Calculated properties

Q: What does HSE06 give for InAlBi2 [I-42d]?
A: The calculated band gap with spin-orbit coupling is 0.00 eV.

Task: estimate the r2SCAN result for Sr2CuAg [P21/m].
Answer: elastic constant (C11) 43.6 GPa, elastic constant (C12) 22.4 GPa, elastic constant (C13) 17.7 GPa, elastic constant (C22) 53.6 GPa, elastic constant (C23) 23.2 GPa and elastic constant (C33) 48.7 GPa